crystal & space group & case & functional & result & lab value \\
\hline
germania(0 0 1) & P4$_3$2$_1$2 & t$_{film}$ = 5.5 Å & GGA-PBE & calculated smallest direct gap 1.999 eV & bulk GeO2 (rutile, P42/mnm): band gap = 4.68 eV \\
w-boron nitride & P6$_3$mc & neutral hydrogen interstitial, 36-site supercell & GGA-PBEsol & net spin moment of the cell 1 μB; largest spin moment on one atom 0.338 μB & - \\